Computed values

Li10BaLa4Al4SiO20 (Cm), (001) surface
functional: r2SCAN
remark: may be polar
surface energy: 1.32 J m⁻²

NaNbTe2 (P63/mmc)
functional: r2SCAN+rVV10
shear modulus μ: 33 GPa
modulus of elasticity: 82 GPa

Li2MnN (P6/mmm)
functional: r2SCAN
max. atomic moment: 3.17 μ_B
volume magnetization μ0M: 0.00 T
magnitude of the spin polarisation P at the Fermi energy: 0.00 %
lowest energy among non-FM spin configurations, referenced to FM: -191 meV per magnetic atom

Sc2Co3Ga(0001) (R-3m)
functional: r2SCAN
surface energy: 1.70 J m⁻²

Ba6Sr4V6O25(001) (P1)
functional: r2SCAN
remark: may be polar
surface energy: 0.57 J m⁻²

Ge2P2S6 (R-3)
functional: r2SCAN+rVV10
ΔEf: -0.25 eV atom⁻¹

Ba2(SO4)2·H2O (P21)
functional: r2SCAN
ΔEf: -2.14 eV atom⁻¹

Zr2TlB3 (P-3m1)
functional: r2SCAN
calculated band gap: 0.00 eV